First-principles data

Formula & Case & Functional & Remark & Result \\
\hline
Si (Fd-3m) with Be on 3.12% of the Si sites (1.5×10²¹ cm⁻³) & periodic array of neutral dopants, at the undoped r2SCAN lattice, no spin-orbit coupling & HSE06 on r²SCAN geometries & this method missed its lab check & theoretical change in the band gap (undoped host with as many holes in jellium) 0.006 eV; optical effective mass (undoped host with as many holes in jellium) 0.429 m_e; unscreened plasma energy (undoped host with as many holes in jellium) 3.16 eV \\
ZnTe (F-43m) with a substitutional antimony concentration of 1.1×10²¹ cm⁻³ (6.25% of the tellurium sublattice) & periodic array of neutral dopants, at the undoped r2SCAN+rVV10 lattice, no spin-orbit coupling & r2SCAN & the same calculation in HSE06 missed its lab check & theoretical change in the band gap (undoped host with as many holes in jellium) 0.020 eV; rise of the absorption edge (undoped host with as many holes in jellium) 0.472 eV; optical effective mass (undoped host with as many holes in jellium) 0.547 m_e; unscreened plasma energy (undoped host with as many holes in jellium) 1.67 eV \\
P6_3mc GaN with a substitutional Hf_Ga concentration of 6.1×10²⁰ cm⁻³ (1.39% of Ga sites) & periodic array of neutral dopants, at the undoped r2SCAN lattice, no spin-orbit coupling & TASK on r²SCAN geometries & the same calculation in HSE06 missed its lab check & theoretical change in the band gap (undoped host with as many electrons in jellium) -0.024 eV; rise of the absorption edge (undoped host with as many electrons in jellium) 1.050 eV; optical effective mass (undoped host with as many electrons in jellium) 0.362 m_e; unscreened plasma energy (undoped host with as many electrons in jellium) 1.53 eV \\
F-43m InAs containing 5.6×10²⁰ cm⁻³ of Ca_In defects (3.12% of In sites) & periodic array of neutral dopants, at the undoped r2SCAN+rVV10 lattice, no spin-orbit coupling & TASK on r²SCAN geometries & the same calculation in HSE06 missed its lab check & theoretical change in the band gap (undoped host with as many holes in jellium) 0.012 eV; rise of the absorption edge (undoped host with as many holes in jellium) 0.376 eV; optical effective mass (undoped host with as many holes in jellium) 0.462 m_e; unscreened plasma energy (undoped host with as many holes in jellium) 1.29 eV \\
H_O-doped Zn$_2$SnO$_4$ (P$_{4122}$) at 1.56% O-site occupancy, 7.7×10²⁰ cm⁻³ & periodic array of neutral dopants, site beside 3 Zn and 1 Sn, at the undoped r2SCAN lattice, site symmetry 1, no spin-orbit coupling & r2SCAN & the same calculation in HSE06 missed its lab check & theoretical change in the band gap (undoped host with as many electrons in jellium) -0.010 eV; rise of the absorption edge (undoped host with as many electrons in jellium) 0.955 eV; optical effective mass (undoped host with as many electrons in jellium) 0.398 m_e; unscreened plasma energy (undoped host with as many electrons in jellium) 1.63 eV \\
α-Ga$_2$O$_3$ (R-3c) doped with Zr on 3.12% of the Ga sites (1.3×10²¹ cm⁻³) & periodic array of neutral dopants, at the undoped r2SCAN lattice, no spin-orbit coupling & r2SCAN & the same calculation in HSE06 missed its lab check & theoretical change in the band gap (undoped host with as many electrons in jellium) -0.018 eV; optical effective mass (undoped host with as many electrons in jellium) 0.437 m_e; unscreened plasma energy (undoped host with as many electrons in jellium) 2.02 eV \\
ZnO (P63mc) with Tl on 6.25% of the Zn sites (2.6×10²¹ cm⁻³) & periodic array of neutral dopants, at the undoped r2SCAN lattice, no spin-orbit coupling & r2SCAN & the same calculation in HSE06 missed its lab check & theoretical change in the band gap (undoped host with as many electrons in jellium) -0.057 eV; rise of the absorption edge (undoped host with as many electrons in jellium) 1.958 eV; optical effective mass (undoped host with as many electrons in jellium) 0.583 m_e; unscreened plasma energy (undoped host with as many electrons in jellium) 2.50 eV \\
0.781 at.% Cd-substituted Ge (Fd-3m, impurity density 3.4×10²⁰ cm⁻³) & periodic array of neutral dopants, at the undoped r2SCAN lattice, no spin-orbit coupling, conduction band edge taken at L & r2SCAN & the same calculation in HSE06 missed its lab check; the band edge that is followed isn't the host's outermost in this method & theoretical change in the band gap (undoped host with as many holes in jellium) 0.008 eV \\
Bi-substituted Si$_3$Ge (P-4m2, 1.04% of Si atoms replaced, dopant density 3.8×10²⁰ cm⁻³) & ordered alloy, periodic array of neutral dopants, site beside 2 Si and 2 Ge, at the undoped r2SCAN lattice, site symmetry mm2, no spin-orbit coupling & HSE06 on r²SCAN geometries & this method missed its lab check; another form is close in energy, and other methods may prefer it & theoretical change in the band gap (undoped host with as many electrons in jellium) -0.017 eV \\
AlP (F-43m) with Se on 1.56% of the P sites (3.8×10²⁰ cm⁻³) & periodic array of neutral dopants, at the undoped r2SCAN lattice, no spin-orbit coupling & TASK on r²SCAN geometries & the same calculation in HSE06 missed its lab check & theoretical change in the band gap (undoped host with as many electrons in jellium) -0.026 eV; optical effective mass (undoped host with as many electrons in jellium) 0.371 m_e; unscreened plasma energy (undoped host with as many electrons in jellium) 1.19 eV \\
anatase TiO2 (I41/amd) with W on 6.25% of the Ti sites (1.8×10²¹ cm⁻³) & periodic array of neutral dopants, at the undoped r2SCAN lattice, no spin-orbit coupling & TASK on r²SCAN geometries & the same calculation in HSE06 missed its lab check & theoretical change in the band gap (undoped host with as many electrons in jellium) 0.207 eV; optical effective mass (undoped host with as many electrons in jellium) 1.46 m_e; unscreened plasma energy (undoped host with as many electrons in jellium) 1.86 eV \\
Ge (Fd-3m) with Mg on 0.781% of the Ge sites (3.4×10²⁰ cm⁻³) & periodic array of neutral dopants, at the undoped r2SCAN lattice, no spin-orbit coupling, conduction band edge taken at L & r2SCAN & the same calculation in HSE06 missed its lab check; the band edge that is followed isn't the host's outermost in this method & theoretical change in the band gap (undoped host with as many holes in jellium) 0.008 eV \\